Computed values

| Formula | Symmetry | Case | Method | Remark | Result |
|---|---|---|---|---|---|
| P42/nmc tetragonal Hf0.5Zr0.5O2 containing 6.25% titanium on the metal sites | - | clamped to the polar phase's (111) plane at -2% biaxial strain, in its own lowest orientation, one quasi-random Hf15Zr15Ti2O64 cell | r²SCAN+rVV10 | this method missed its lab check; the tetragonal cell is distorted, and is tetragonal only on average | mean static relative permittivity at constant strain 25.8; static ε^S33 in the film frame, fourfold axis at ~55° to the film normal 23.3; smallest principal value of εr^S (static) 17.9; intermediate principal value of the clamped static dielectric tensor 25.4; maximum principal value of the clamped static dielectric tensor (constant strain) 34.1 |
| cubic In2O3 | - | hydrogen at an interstitial site complexed with interstitial oxygen, charge +1, C1 symmetry, atom: the defect's H, with 1 O as neighbours | r2SCAN meta-GGA | - | largest principal self-force constant with all other atoms frozen 23.6 eV/Å²; middle eigenvalue of the on-site force-constant matrix with all other atoms held fixed 6.81 eV/Å²; minimum principal value of the onsite force-constant tensor Φii (all other atoms clamped) 3.62 eV/Å²; ΔZPE (H − D, harmonic approximation) 86 meV |
| non-crystalline InGaZnO4 formed by cooling at 270 kelvin per picosecond | - | Zn atom (bonded to 5 O; to 4 O without the defect; 3.70 Å from the defect) at an O vacancy (charge +2; the missing O was bonded to 1 In and 2 Ga; nearest metals Ga at 1.6 Å, Ga at 2.1 Å, In at 2.3 Å, In at 3.3 Å and Zn at 3.6 Å) | r2SCAN meta-GGA | such values missed their lab check; a learned potential made the glass; includes a lasting rearrangement of the glass | ⁶⁷Zn quadrupolar coupling constant C_Q 26.0 MHz; EFG asymmetry parameter η 0.50 |
| organosilicate glass (SiCOH) with 25% of its bridges as Si-CH2-Si (Si32C16O48H32 model) | - | one CH4 molecule | r²SCAN+rVV10 | not checked against measurements; the glass is a bond-switching model; in some cells one of the path's saddles is unconfirmed, so the barrier may be too low | median permeation barrier over 5 cells (highest point on the lowest-barrier path through the glass, relative to the free gas) 0.81 eV; ZPE-corrected permeation barrier (highest point on the lowest-barrier path through the glass, relative to the free gas, median of 5 cells) 0.92 eV; median of ETS − E_min for diffusion over 5 cells (TS: highest point of the easiest path through the glass, min: lowest-energy site) 1.11 eV; activation energy for diffusion with ZPE correction (peak of the most favourable route through the glass, measured from the lowest-energy site, median across 5 cells) 1.17 eV |
| gas-phase dissociative electron attachment e⁻ + RhCp(C2Me2)(CO) → Rh(C2Me2)(CO)⁻ + Cp | - | C2Me2: 2-butyne | PBE0-D3(BJ)//ωB97X-D3(BJ) | not checked against measurements | thermodynamic energy threshold E_thr at 0 K 1.81 eV |
| hcp Ti | - | substitutional niobium atom | DFT (PBEsol) | this method missed its lab check | formation energy relative to the unstrained crystal at -1.5% hydrostatic volume strain 16 meV; formation energy relative to the unstrained crystal at +1.5% hydrostatic volume strain -14 meV; ΔEf at -2% biaxial strain in the (001) plane -19 meV; ΔEf at +2% biaxial strain in the (001) plane 10 meV; strain-induced shift in formation energy, uniaxial stress along [100], ε = -1% -10 meV; strain-induced shift in formation energy, uniaxial stress along [100], ε = +1% -7 meV |
| MoSe2/MoSe2/WSe2 trilayer (bottom to top) with AbA BaB AcA stacking | - | sites lettered from the bottom, anions in capitals, strained to a common lattice | HSE06-D3(BJ) on r²SCAN+rVV10 geometries | not checked against measurements | electrostatic potential difference (vacuum above minus vacuum below) -17.4 mV; 2D sheet polarization normal to the plane (positive toward the top) -0.154 pC/m |
| MgCp2 adsorbed on bare θ-TaN(0001), ending in Ta | - | coverage 1.12 per nm², intact | r²SCAN+rVV10 | partly dissociated, with a bond stretched by over 18%; the surface is metastable, as it has a lower form; at best metastable, as a reacted form is lower in r2SCAN+rVV10 | Bader net charge on the adsorbed molecule or its fragments -1.27 e; ΔΦ -1.78 eV |
| perovskite NdInO3 | - | stress-free, space group Pnma, pseudocubic axes a ≤ b ≤ c | r²SCAN+rVV10 | - | a-axis length 4.070 Å; b lattice parameter 4.085 Å; lattice constant c 4.085 Å; formula unit volume Vfu 67.83 Å³ |
| pristine TiN(100) | - | Cl atom (in Cl2HSi; bonded to Si, and to Ti of the surface; one of 2 alike) of reacted SiHCl3 (split into Cl2HSi (on Ti) and Cl (on Ti)), coverage 0.86 per nm² | r²SCAN ΔSCF on r²SCAN+rVV10 geometries | its lab check passed, but had no case like this; other products may be lower | EB(Cl 2p3/2) (EF = 0, calibrated to one experimental line) 199.85 eV |
| h-BN | - | arsenic substitutional on nitrogen | HSE06 hybrid DFT | - | most positive stable charge state 1 e; lowest stable defect charge state -1 e |
| α-quartz SiO2 | P3221 | yttrium substitutional on silicon, charge 0, spin 1/2, about C1 symmetry, nucleus: Y with 6 O at 2.02 to 2.88 Å, part of the defect, 2.59 Å from the atom with the most spin | r²SCAN on HSE06 geometries | the isotropic part lacks core polarization | A_iso(⁸⁹Y) 3.65 MHz; A_dip(⁸⁹Y) (A∥ = A_iso + 2A_dip) 0.05 MHz |